{"compound": "Si dangling bond (backed by two Ge and one O) with As in place of the Si near the interface of HfO2/SiO2 on Si0.75Ge0.25(001) strained to Si", "system": "0.4 Å into Si0.75Ge0.25 from interface 4, the lower-side (001) Si0.75Ge0.25–SiO2 interface", "method": "HISS", "remark": "one site in one model; not checked against measurements", "passivation reaction energy (negative if exothermic) exchanging atoms with grey As and Si (Fermi level at mid-gap of Si0.75Ge0.25) [eV]": -0.12}